CrMo in Pm-3m was studied in WC, where its calculated E_gap equals 0.0 eV.
2H-SnS2 in P-3m1 was studied in GW (G0W0@PBE), where its calculated E_gap equals 1.9 eV. Experimentally, SnS2 (P-3m1) has a band gap of 2.1 eV (berndtite).